Computed values

Fe3Al5 (P4/mmm) by MEAM (force field) => lowest optical phonon at the zone centre (negative if imaginary) 83.23 cm⁻¹
Mg5Zn4 (I4/mmm) by PET-MAD-S 1.6 (machine-learned potential) => lowest optical phonon at the zone centre (negative if imaginary) 44.40 cm⁻¹